{"formula": "Cu2MgSiTe4", "sg": "I-42m", "case": "(102) surface", "xc": "r2SCAN", "E_surf [J m-2]": 0.40}
{"formula": "D022 VPd3(001)", "sg": "I4/mmm, no. 139", "xc": "r2SCAN", "E_surf [J m-2]": 1.97}
{"formula": "Co7Ni(331)", "sg": "Fm-3m, no. 225", "xc": "r2SCAN", "E_surf [J m-2]": 2.63}
{"formula": "Mn3Fe4Pd", "sg": "Fmmm", "case": "(111) surface", "xc": "r2SCAN", "E_surf [J m-2]": 1.82}
{"formula": "MoCrRu4ZnAl", "sg": "P4/mmm", "case": "(112) surface", "xc": "PBEsol", "E_surf [J m-2]": 2.64}
{"formula": "aluminum vanadate(112)", "sg": "I-4, no. 82", "xc": "r2SCAN", "E_surf [J m-2]": 0.84}
{"formula": "NbMn2(10-10)", "sg": "P6_3/mmc, no. 194", "xc": "r2SCAN", "E_surf [J m-2]": 2.24}
{"formula": "zinc-blende BP", "sg": "F-43m", "case": "(111) surface", "xc": "r2SCAN", "remark": "may be polar", "E_surf [J m-2]": 2.73}
{"formula": "Ba3SrHf2Re2O12(210)", "sg": "Pn-3m, no. 224", "xc": "r2SCAN", "E_surf [J m-2]": 1.68}
{"formula": "Ca2TaWO6(011)", "sg": "P2_1/c, no. 14", "xc": "r2SCAN", "E_surf [J m-2]": 1.32}
{"formula": "Li3GeS2(101)", "sg": "P2/m, no. 10", "xc": "r2SCAN", "E_surf [J m-2]": 0.52}
{"formula": "HgGaAsPo", "sg": "P3m1", "case": "(11-20) surface", "xc": "r2SCAN", "E_surf [J m-2]": 0.07}